Simulation summary

When hexagonal BaZnGa in P-6m2 is calculated with GGA-PBEsol, the formation enthalpy is -0.3 eV/atom.
We ran PET-MAD-S 1.6 (machine-learned potential) on tetragonal AgInSiSe4 in I-4 and found that its K_0 is 33 GPa.
We ran GGA-PBEsol on trigonal Li2NaTa3O9 in P-3m1 and found that its lowest q = 0 optical phonon frequency ν_opt (minus sign if imaginary) is -118.1 1/cm, its direction-averaged optical dielectric constant is 5.106, its isotropically averaged refractive index n(λ → ∞) is 2.260 and its signed birefringence (n_ε − n_ω) is -0.011.
When cubic La4SeO3 in Pm-3m is calculated with HSE, the calculated electronic band gap is 0.0 eV.